DFT results

1. Rh0.254Al0.746 [Fm-3m], statistically disordered mixed crystal: DFT-r2SCAN mean separation between nearest-neighbor aluminum atoms 2.81 Å, mean nearest-neighbour Al–Rh distance 2.66 Å, mean separation between nearest-neighbor rhodium atoms 2.95 Å